Computed values

We ran rev-vdW-DF2 on substitutional Ge at a site 1.8 Å below the Rh(100) surface and found that its height of Ge above the clean surface's top atoms is -1.82 Å, its displacement of Ge from the lattice site is 0.01 Å, its distance from Ge to the nearest Rh is 2.61 Å, its Bader charge of Ge is 0.57 e and its largest displacement of a host atom is 0.02 Å.
We ran r2SCAN on an O atom (bonded to 2 In and 1 Zn; 3.53 Å from the defect) at an O vacancy holding one H (charge -1; as H on metal; the missing O was bonded to 1 In, 1 Ga and 1 Zn; nearest metals Zn at 1.6 Å, Ga at 2.1 Å, In at 2.7 Å, In at 3.6 Å and In at 3.7 Å) in underdense amorphous InGaZnO<sub>4</sub> of density 5.24 g/cm³ (remark: not checked against measurements; a learned potential made the glass; metals trap two of the electrons, and in HSE06 such forms are almost never as stable as charge +1; includes a lasting rearrangement of the glass; without the cell's charged background, about 0.2 eV higher per unit of positive charge; with the core hole its sign may differ) and found that its initial-state O 1s binding-energy shift (relative to its element's mean in the defect-free film) is -0.02 eV and its initial-state O 1s binding-energy shift (relative to the same atom without the defect) is -0.30 eV.
We ran rev-vdW-DF2//r²SCAN+rVV10 on the etch step (*Ge)2(*GeBr)GeBr + Br2(g) → (*Ge)2GeBr2 + *GeBr2 (Br2 breaking the Ge-Ge dimer bond) on Br-terminated Ge(100)-(2×1) (one Br per dimer atom) (simulation cell of 1.28 nm²) (remark: not checked against measurements) and found that its adsorption energy before reaction (negative if bound) is -0.27 eV and its reaction energy (from the separated reactants to the product) is -0.63 eV.
When the aqueous conversion of [Bi(OH)3(H2O)] (seesaw, singlet) to [Bi(OH)3(H2O)2] (square pyramidal, singlet) (mass-balanced with liquid-phase water) is calculated with ωB97M-V/SMD//B3LYP-D4 with 12 explicit outer waters and a learned potential's vibrations (remark: not checked against measurements; unsure by about 10 kJ/mol), the standard Gibbs energy change at 25 °C is 4.0 kJ/mol.
When a single Mo adatom at a close-packed step on Mo(110) with 50% Ru in the edge row, at every other site is calculated with RPBE (remark: the same calculation in r2SCAN+rVV10 missed its lab check on barriers; the added element's arrangement is assumed), the hopping barrier on the upper terrace is 0.703 eV, the hopping barrier along the step's foot is 0.656 eV, the barrier for descending the step by a hop, from its upper edge is 1.060 eV, the Ehrlich-Schwoebel barrier by a hop (descent saddle less terrace saddle) is 0.819 eV, the barrier for descending the step by exchange, from its upper edge is 0.533 eV and the Ehrlich-Schwoebel barrier by exchange (descent saddle less terrace saddle) is 0.293 eV.
We ran HSE06-D3(BJ)//r²SCAN+rVV10 on the reaction O-H* + MoCl5 → O-MoCl4* + HCl at a full inhibitor layer of dichlorodimethylsilane (bound by SiMe2Cl2 + H* → SiC2H6Cl* + HCl; 3.6 per nm²) on a-Al<sub>2</sub>O<sub>3</sub> (7.2 OH/nm²) (A = 1.11 nm² per cell) (remark: not checked against measurements; from a constrained structure, not a true saddle; one patch of a glass that a learned potential made; the slab has a lower form) and found that its transition-state energy (relative to the separated reactants) is 4.10 eV, its activation barrier (from the adsorbed state) is 4.74 eV and its shift of the transition-state energy by the inhibitor (inhibited less uninhibited surface, each at its best site) is 5.55 eV.
We ran DD-r²SCAN on a V<sub>Ga</sub> center in zincblende gallium arsenide (overall spin moment 2 μB when the defect charge is -1, 1 μB when it is -2) and found that its mass-weighted displacement ΔQ between the charge states (-1/-2) is 2.95 amu^½ Å and its largest displacement of an atom between the charge states (-1/-2) is 0.12 Å.
When the gas-phase reaction WF6 + Si(OH)(OSiH3)3 → W(OSi(OSiH3)3)F5 + HF (second reactant: a molecular model of a lone silanol; surface modeled: silica) is calculated with ωB97M-V//ωB97X-D3(BJ) (remark: not checked against measurements), the activation enthalpy at 298 K (from separated reactants, singlet path) is 48.1 kJ/mol.